DFT results

crystal & space group & system & theory & result \\
\hline
VFeCo$_2$ & P4/mmm, #123 & - & r2SCAN meta-GGA & volume 11.7 Å³ per atom \\
Fr2TaOF5 & I4mm & - & HSE06 hybrid DFT & calculated VBM–CBM gap 6.77 eV \\
(PH$_4$)(HF$_2$) & Cmme, #67 & - & r²SCAN+D4 & magnetization M 0.00 Bohr magnetons per atom \\
SrZn2F2 & P-3m1 & - & r2SCAN meta-GGA & theoretical density 4.62 g/cm3; E$_{compound}$ − E$_{competing}$ phases 386 meV atom⁻¹; cohesive energy E$_c$ 3.46 eV/atom; DOS at the Fermi level 0.17 per eV per atom \\
RbSn2Cl5 & I4/mcm & - & r2SCAN meta-GGA & theoretical density 3.51 g/cm3; E$_{compound}$ − E$_{competing}$ phases -11 meV atom⁻¹; cohesive energy E$_c$ 3.18 eV/atom \\
Na2Ga2O3 & C2/m & - & r2SCAN meta-GGA & theoretical density 4.22 g/cm3; E$_{compound}$ − E$_{competing}$ phases 17 meV atom⁻¹; cohesive energy E$_c$ 4.12 eV/atom \\
rubidium carbodiimide & C2/m, #12 & - & r2SCAN meta-GGA & E$_f$ -0.56 eV/atom \\
LiBC$_2$O$_6$ & C2, #5 & - & PBE0 & magnetization M 0.00 Bohr magnetons per atom \\
magnesium pyrosulfate & Cm, #8 & - & HSE06 hybrid DFT & calculated VBM–CBM gap 7.23 eV \\
Tl$_2$RaO$_4$ & Fd$\bar{3}$m, #227 & - & r2SCAN meta-GGA & E$_f$ -1.31 eV/atom \\
CrCl & P4/nmm & transition: Néel & r²SCAN+U fit to orders, Monte Carlo & Néel temperature from energy mapping 618 K \\
CrHfN2 & R-3m & - & r2SCAN meta-GGA & magnetization M 0.52 Bohr magnetons per atom \\